Calculations on Ca on Zr's site in monoclinic ZrO2 in P21/c (charge -1, spin 1/2, about C1 symmetry, nucleus: O with 3 Zr at 2.04 to 2.18 Å, 2.75 Å from the atom with the most spin) with hybrid DFT (HSE06) (remark: this charge is never the stable one) yield an isotropic ¹⁷O hyperfine coupling a of -9.22 MHz, an axial ¹⁷O hyperfine coupling b (A∥ = a + 2b) of -9.08 MHz, a quadrupole coupling eQVzz/h of ¹⁷O of -1.19 MHz, a field-gradient asymmetry η of 0.47, a net spin on the atom (in its Voronoi cell) of 0.051 electrons and a net s spin on the atom (in its PAW sphere) of 0.002 electrons.